We ran PET-OMAD-S (machine-learned potential) on the (11-20) surface of ScZrSnC in P-6m2 (8.3 Å film) and found that its surface energy per unit area is 1.81 J/m².
When neutral N in an interstitial position (Nᵢ) in Y₂Nb₂C₃ in P1̄ (35-atom cell, from the pure elements) is calculated with DFT (PBEsol), the E_form is -2.68 eV.
When a sheet of InGaSe2 in P3m1 (1 layer) is calculated with vdW-DF-cx (remark: doubtful), the E_vac − E_VBM is 5.92 eV.
We ran HSE06 hybrid DFT on a (010)-oriented surface of MgMnBi₂S₄Br₂ in C2/m (7.8 Å film) (remark: not the ground state) and found that its EA is 3.66 eV.
When TiFe2Al in Fm-3m is calculated with TM, the net magnetic moment μ is 0.23 μB per atom. Measurements on TiFe2Al (phase not stated) find a saturation moment per atom of 0.0275 μB (4.2 K).
When the (010) surface of Y5HfP6 in C2/m (11.7 Å film) is calculated with HSE06 hybrid DFT, the workfunction is 3.16 eV.
When Zr₆RuSi₂ in P6̄2m is calculated with DFT (PBEsol), the formation enthalpy is -0.61 eV atom⁻¹.
When Sc₅S₇ in C2/m is calculated with r2SCAN+D3(BJ), the near-Fermi-level density of states (DOS, window half-width ≈ 0.4 eV) is 0.234 states/eV per atom.
When Ga on the Pb site (Ga_Pb) (next to 4 S and 2 Se) in PbSnSSe in P2/m (1 in 8) is calculated with vdW-DF3-opt2 (remark: doubtful: it includes the strain energy of another functional's geometry), the substitutional energy is 0.62 eV.
When Gd₂Co₂B₃C in P1 is calculated with HSE06 hybrid DFT, the maximum atom-resolved spin moment is 7.027 Bohr magnetons.
When Hf₂Zr₂C₃O in R3̄m is calculated with HSEsol, the near-Fermi-level density of states (DOS, window half-width ≈ 0.4 eV) is 0.247 states/eV per atom.
When Pd on the Ag site (Pd_Ag) (site 4 of 9) in Au₃Ag₉Sn₄ in P3m1 (11.1% Pd) is calculated with r2SCAN+SOC, the near-Fermi-level density of states (DOS, window half-width ≈ 0.4 eV) is 0.335 states/eV per atom.
We ran rVV10 on a neutral Ge monovacancy (V_Ge) (site 1 of 7) in SnGe₇Se₈ in Pm (32-atom cell) (remark: doubtful: the cells may differ in a second way, such as a distortion that only some of them made, so their differences needn't come from the stated change) and found that its mean outward relaxation of the nearest neighbours around the defect is 0.552 Å and its maximum host-atom displacement is 1.228 Å.
When a (110)-oriented surface of RhPt₃ in P4/mmm (3.9 Å film) is calculated with r2SCAN meta-GGA, the workfunction is 5.72 eV.
When C on the B site (C_B) in AlB2-type plutonium diboride (1 in 24) is calculated with DFT-LDA (remark: not the ground state), the near-Fermi-level density of states (DOS, window half-width ≈ 0.4 eV) is 1.635 states/eV per atom, the DOS spin polarization near EF is 65.67 %, the total magnetization of the cell is 45.11 Bohr magnetons and the maximum atom-resolved spin moment is 3.534 Bohr magnetons.
We ran DFT (PBEsol) on Sb on the Si site (Sb_Si) (site 3 of 9) in SnSi₃ in P3m1 (1 in 27) and found that its near-Fermi-level density of states (DOS, window half-width ≈ 0.4 eV) is 0.189 states/eV per atom.
When vacancy-ordered double perovskite rubidium hexabromotitanate(IV) is calculated with HSE06 hybrid DFT, the aggregate compressional wave velocity VP is 2.140 km/s, the transverse wave speed cT in a polycrystalline solid is 1.191 km/s and the θD from elastic constants is 122.1 K.
When a (101̄0)-oriented surface of Ni₂Cu₃Al₃ in P6̄2m (11.2 Å film) is calculated with HSEsol, the calculated bandgap energy is 0.00 eV.
When a (001)-oriented surface of CaMnF₆ in Fm3̄m (8.1 Å film) is calculated with PBEsol+U, the E_vac − E_VBM is 8.80 eV.
When CaYPt₄Sn₂ in P6̄m2 is calculated with rev-vdW-DF2, the near-Fermi-level density of states (DOS, window half-width ≈ 0.2 eV) is 0.516 states/eV per atom.
When a (100)-oriented surface of NiAu₅ in C2/m (13.1 Å film) is calculated with DFT (PBEsol), the surface energy per unit area is 1.17 J/m².
When Ta₂Mo₂S₃Se₅ in Cm is calculated with vdW-DF-C09, the near-Fermi-level density of states (DOS, window half-width ≈ 0.4 eV) is 0.352 states/eV per atom.
We ran r2SCAN meta-GGA on Hf on the Zr site (Hf_Zr) (14-fold site) in Zr₆FeSb₂ in P31m (1 in 18) and found that its lattice parameter along the a axis is 7.805 Å, its length of lattice vector c is 3.619 Å, its average nearest-neighbor distance at the 2-coordinate dopant site is 2.587 Å and its change in cell volume per atom is -0.206 %.
When Co on the Cu site (Co_Cu) (4-fold site) in Ca₂MgCu₃As₄ in C222 (1 in 9) is calculated with r2SCAN meta-GGA (remark: doubtful: the run may have ended in a false, metastable or unconverged electronic or spin state), the near-Fermi-level density of states (DOS, window half-width ≈ 0.4 eV) is 0.175 states/eV per atom, the DOS spin polarization near EF is -36.53 %, the total magnetization of the cell is 2.13 Bohr magnetons and the maximum atom-resolved spin moment is 1.835 Bohr magnetons.